Simulation summary

Sc₂Ag₂HfZrS₈ [C2/m] | GGA-PBEsol | formation enthalpy: -1.4 eV/atom
Ti₂AgAl₃ [Cmmm], (010) surface, t_film = 18.6 Å | r²SCAN | work function: 4.2 eV
PtTeSe₄, point defect Li_Pt in a sheet, doped with 25% lithium | vdW-DF3-opt2 | theoretical maximum bandgap in the neighbourhood of the Fermi energy: 0.731 eV | theoretical highest occupied to lowest unoccupied eigenvalue gap: 0.000 eV
SrCaZn₂Si₂ [P3̄m1], (112̄0) surface, t_film = 8.4 Å | GGA-PBEsol (remark: doubtful: this method may have relaxed the cell to another structure than the given one) | work function: 3.4 eV
CrAlSe₃ [P2₁/m], free-standing 2D crystal, 2 ML | revTPSS | total magnetic moment per atom: 0.6 Bohr magnetons per atom
In₂Ga₂Al₂AsSb₅ [P1] | MACE-MPA-0 (machine-learned potential) | incompressibility: 48 GPa
Sc₆GeAs₂Te₃ [P1̄], neutral point defect As_Te (site 2 of 2), 36-atom simulation cell, with respect to the elemental phases | optB88-vdW (remark: doubtful: it includes the strain energy of another functional's geometry) | formation energy E_f: -0.2 eV
Cu₂SnBr₆ [R3̄], free-standing 2D crystal, 1-layer | DFT-LDA | electron affinity χ: 5.6 eV
K₃NaAu₂Bi₂ [Pm] | MS1 | theoretical maximum bandgap in the neighbourhood of the Fermi energy: 0.779 eV | theoretical highest occupied to lowest unoccupied eigenvalue gap: 0.779 eV
ZrCuSn [P31m], neutral point defect Sn_Zr, 27-site supercell | r2SCAN+SOC | electronic DOS in a window of about ±0.4 eV centered on the Fermi energy: 0.422 states/eV per atom
PdCu₃ [I4/mmm], (100) surface, t_film = 5.5 Å | GGA-PBEsol | electronic DOS in a window of about ±0.2 eV centered on the Fermi energy: 0.294 states/eV per atom
Zr6CuGe2 [P-62m] | PET-OMat-S (machine-learned potential) | isotropic shear modulus μ (Hill approximation): 54.13 GPa | VRH-averaged elastic modulus E: 139.6 GPa | elastic constant C11: 180.3 GPa | elastic constant C12: 75.35 GPa | elastic constant C13: 82.15 GPa | elastic constant C33: 155.8 GPa
RbMgSb [P4/nmm] | WC (remark: doubtful) | harmonic mean of the directional hole effective masses: 0.503 m_0
AgF [P6₃/mmc], (101̄0) surface, t_film = 10.6 Å | HSE12 (remark: doubtful: it includes the strain energy of another functional's geometry) | surface energy σ: 0.3 J/m^2
Ga₄Al₃N₇ [R3m], point defect C_N (site 7 of 7), doped with 14.3% carbon | r²SCAN (remark: doubtful) | total magnetic moment per cell: 0.240 Bohr magnetons | highest spin magnetic moment among all atomic sites: 0.116 Bohr magnetons
ordered Ge₀.₈Si₀.₂ [C2/m], (100) surface, hydrogen-terminated film, 11.5 Å thick | HSE06@PBE | theoretical Eg: 1.6 eV; vs measured: bulk Ge0.8Si0.2 (alloy, Fd-3m): band gap 0.86 eV (single crystal)